DFT results

We ran PBEsol on HSE06 geometries on a Sc–vacancy defect pair (Sc_Si–v_C) in 4H-SiC (No. 186) (4H polytype, charge 0, spin 1/2, on the hexagonal site of C and the quasi-cubic site of Si, about Cs symmetry, nucleus: Si with 4 C at 1.88 to 1.89 Å, 3.01 Å from the atom with the most spin, mean of 2 alike) (remark: the isotropic part lacks core polarization) and found that its ²⁹Si isotropic hyperfine coupling constant is -15.6 MHz and its ²⁹Si anisotropic hyperfine parameter b (with A∥ = a + 2b) is -1.69 MHz. When an Au–Li defect pair (Au_Si–Li_i) in diamond cubic Si (No. 227) (charge +1, spin 3/2, about C3v symmetry, nucleus: Si with 4 Si at 2.36 Å, 5.96 Å from the atom with the most spin, mean of 6 alike) is calculated with PBEsol on HSE06 geometries (remark: the ground state is unsure; the isotropic part lacks core polarization), the ²⁹Si isotropic hyperfine coupling constant is -5.84 MHz and the ²⁹Si anisotropic hyperfine parameter b (with A∥ = a + 2b) is -1.44 MHz. When a S–Sn defect pair (S_O–Sn_Si) in low quartz (SiO2) (charge +1, spin 1/2, about C1 symmetry, nucleus: Si with 3 O at 1.58 to 1.59 Å and 1 S at 2.17 Å, 2.17 Å from the atom with the most spin) is calculated with HSE06 (remark: the isotropic part lacks core polarization), the ²⁹Si isotropic hyperfine coupling constant is 20.7 MHz and the ²⁹Si anisotropic hyperfine parameter b (with A∥ = a + 2b) is 0.48 MHz. We ran PBEsol on HSE06 geometries on Al on Si's site next to Mg on Si's site in β-Si3N4 (P63/m) (charge 0, spin 1/2, about C1 symmetry, nucleus: Si with 4 N at 1.72 to 1.74 Å, 1.73 Å from the atom with the most spin, mean of 2 alike) (remark: the isotropic part lacks core polarization) and found that its ²⁹Si isotropic hyperfine coupling constant is 14.0 MHz and its ²⁹Si anisotropic hyperfine parameter b (with A∥ = a + 2b) is 0.07 MHz.